Calculations on a complex of a beryllium dopant on a gallium site and a magnesium dopant on a gallium site in wurtzite gallium mononitride (P63mc) (μ_tot(q = -1) = 1 μB, μ_tot(q = -2) = 0 μB) with HSE (remark: the pair isn't bound at some charges; such values missed their lab check) yield a 1D effective phonon energy ħΩ, charge -1, -1/-2 CCD of 41 meV, an E_rel (q = -2, from the q = -1 geometry) of 0.69 eV, an electron–phonon coupling strength (Huang–Rhys factor) in charge state -2, from the geometry of charge state -1 of 13, a 1D effective phonon energy ħΩ, charge -2, -1/-2 CCD of 49 meV and an emission linewidth at 0 K for electron capture by the -1 charge state of 0.48 eV.